## rock-salt silver chloride(1 1 0) surface, 9.6 Å thin film
rSCAN results
ionization energy: 5.69 eV
measured: AgCl (Fm-3m): ionisation energy = 7.55 eV (UPS)